Compound	Space group	Functional	E_form [eV/atom]	measured
Ni9SiSb2	P4/mmm	r2SCAN	-0.19	-
MnTeS4	P2/m	r2SCAN+rVV10	-0.31	-
La2YbSe4	I-42d	r2SCAN+rVV10	-2.34	-
tetragonal CaNi4Si2	P42/mnm	r2SCAN	-0.51	-
orthorhombic Ca6Mg5Ag	Cmmm	r2SCAN	-0.10	-
monoclinic Ca2MgSi2	C2/m	r2SCAN	-0.48	-
hexagonal Ti4C2AsSe	P-6m2	r2SCAN	-1.11	-
monoclinic Pb(SH)Br	C2/m	r2SCAN+rVV10	-0.62	-
orthorhombic Mg14GaSn	Amm2	r2SCAN	-0.02	-
tetragonal ZnSe	P42/mnm	r2SCAN	-0.80	ZnSe (stilleite, F-43m): formation enthalpy = -39.1 kcal/mol (298 K)
BaTiNiAs2	I-4m2	r2SCAN	-1.05	-
monoclinic AuVTe4	C2/m	r2SCAN+rVV10	-0.24	-